First-principles data

glassy InGaZnO4, Ga atom (bonded to 5 O; 3.91 Å from the defect) at an O vacancy (charge 0; the missing O was bonded to 2 In, 1 Ga and 1 Zn; nearest metals In at 2.0 Å, In at 2.1 Å, Ga at 2.4 Å, Zn at 2.4 Å and In at 3.2 Å)
functional: LAK on r2SCAN geometries
remark: such values missed their lab check; a learned potential made the glass
quadrupole coupling C_Q of ⁷¹Ga: 10.6 MHz